First-principles data

1. bare monoclinic HfO2(-111), surface Hf atom (bonded to 5 O, and to N of the adsorbate; 1.1 Å below the adsorbate-free surface's top heavy atom) beside the adsorbed product of the step Hf(NMe2)3* → Hf(NMe2)2* + NMe2* (earlier: Hf(NMe2)4 dissociates at its bond to NMe2), coverage 0.76 per nm²: PBEsol ΔSCF on r²SCAN+rVV10 geometries (remark: its lab check passed, but had no case like this; its calibration, in a metal, may not carry over; the product may have lower forms; less sure for a transition metal in a compound) Hf 4f7/2 binding energy (referenced to the vacuum level of the adsorbate-free surface, calibrated to one measured line) 21.21 eV